At the LAK on r2SCAN geometries level, a Zn atom (bonded to 4 O; 3.50 Å from the defect) at an O vacancy (charge +2; the missing O was bonded to 2 In and 2 Zn; nearest metals Zn at 2.3 Å, Zn at 2.4 Å, In at 2.4 Å, In at 2.7 Å and Zn at 2.9 Å) in amorphous indium zinc oxide with an atomic In:Zn ratio of 1:5 (remark: such values missed their lab check; a learned potential made the glass) shows an electric quadrupole interaction constant C_Q(⁶⁷Zn) of 21.8 MHz.
According to LAK on r2SCAN geometries, a Ga atom (bonded to 5 O at 1.89 to 1.98 Å) in amorphous indium gallium oxide with an atomic In:Ga ratio of 1:5 (no defects, quench #7) (remark: such values missed their lab check; a learned potential made the glass) has a C_Q(⁷¹Ga) of -17.0 MHz.
According to r2SCAN+rVV10, an Al atom (bonded to C and 2 Cl, and to 2 O of the surface) of intact adsorbed AlMeCl2 on amorphous HfO2 with 6.7 OH per nm² (coverage 0.84 per nm²) (remark: one small patch, and a learned potential made the glass; partly dissociated, with a bond stretched by over 18%) has a length of the Al–C bond of 1.94 Å, a d_min(Al–Cl) of 2.32 Å, a distance from Al to its farthest bonded Cl neighbor of 2.59 Å, a distance from Al to the nearest surface O atom of 1.83 Å, a maximum Al–O bond distance to the substrate of 1.84 Å and a height h above the top non-H atom of the adsorbate-free slab of 0.2 Å.
According to r2SCAN on HSE06 geometries, the Zn(Al)–Zn(Al) center in AlN (charge +1, spin 3/2, about Cs symmetry, nucleus: Al with 4 N at 1.88 to 1.89 Å, 3.73 Å from the atom with the most spin, mean of 2 alike) has an aluminum-27 nuclear quadrupole coupling eQV_zz/h of -2.15 MHz and a Voronoi atomic spin population ρ of 0.002 electrons.
At the CCSD(T)//ωB97X-D3(BJ) level, the gas-phase protolysis SiH2Cl2 + CH3CH2OH → SiH2ClOCH2CH3 + HCl shows a reaction enthalpy ΔHr (298 K) of -19.7 kJ mol⁻¹.
At the HISS level, the Au(Al) defect in sapphire (Al₂O₃) (total spin moment of 1 μB in the +1 charge state and 2 μB in the 0 charge state) (remark: from an extrapolated curve; such barriers missed their lab check, and real ones can be far lower) shows a classical barrier to hole trapping by the defect in charge state 0, from configuration-coordinate curves of 0.41 eV.
At the GGA-PBEsol level, HfO₂ + 12.5 at.% La (cation basis), orthorhombic Pbca, antipolar, with 3.12% of O sites empty to balance the dopant charge (-2% biaxial strain relative to the polar phase's (001) plane, lowest-energy orientation for this phase, one Hf₂₈La₄O₆₂ SQS cell) (remark: not checked against measurements) shows a smallest of the three pseudocubic lattice parameters of 4.989 Å, a middle pseudocubic lattice parameter of 5.156 Å and a pseudocubic long-axis length of 5.292 Å.
According to HSE, nitrogen substituting for oxygen near the interface of amorphous SiO₂ on amorphous InGaZnO₄ (interface 1, depth 0.3 Å into a-SiO₂, CN(In) = 1, CN(Si) = 1, CN(Zn) = 1) (remark: one site in one model; a nearby site is lower; a lower state of another sort isn't counted; includes a wider rearrangement of the stack; not converged with the cell's size; an unsure charge correction; its depth differs with its charge; this method missed its lab check) has a disproportionation energy U_eff for 2 D^q → D^(q+1) + D^(q−1), q = +4 of -0.69 eV and a disproportionation energy U_eff for 2 D^q → D^(q+1) + D^(q−1), q = +3 of 0.42 eV.
According to r2SCAN ΔSCF on r2SCAN+rVV10 geometries, an O atom (in a molecule with no bond to the surface; bonded to C) of intact adsorbed benzaldehyde on Ru(0001) with one fcc-bound H atom per top-layer Ru atom (adsorbate coverage of 0.99 per nm²) (remark: its lab check passed, but had no case like this; a charge-transfer final state, so the main line may lie higher) has an O 1s binding energy (referenced to the Fermi level, calibrated to one measured line) of 530.59 eV.
According to r2SCAN+rVV10 on rescaled r2SCAN geometries, Ar bound to the Ir vacancy in tetragonal IrO₂ in P4₂/mnm (Ar coordinated by 6 O) (remark: not checked against measurements) has an interstitial Ar–vacancy binding energy without zero-point correction (positive = attractive) of 4.42 eV and a zero-point-corrected vacancy binding energy E_bind of interstitial Ar (ZPE from r2SCAN, positive when binding is favorable) of 4.44 eV.
According to HSE06 ΔSCF on r2SCAN geometries, La on Hf's site next to Ti on Hf's site in HfZrO4 in Pc (polar orthorhombic phase, Hf and Zr in alternate (001) planes, charge -1, atom: O with 1 Hf at 2.05 Å, 2 Zr at 2.08 to 2.15 Å and 1 Ti at 2.58 Å, 2.6 Å from the defect) (remark: such values missed their lab check) has an O 1s core-level shift relative to the same site in the perfect crystal of -0.60 eV and a ΔEB(O 1s) relative to the perfect-crystal O site average of -0.36 eV.
According to PBEsol on HSE06 geometries, the Hf(Si)–Al(Si) center in beta-Si₃N₄ in P6₃/m (charge 0, spin 1/2, about Cs symmetry, nucleus: Si with 4 N at 1.69 to 1.76 Å, 3.63 Å from the atom with the most spin, mean of 2 alike) (remark: the isotropic part lacks core polarization) has a ²⁹Si isotropic hyperfine coupling constant of 3.55 MHz and a b(²⁹Si) (A∥ = a + 2b) of -0.24 MHz.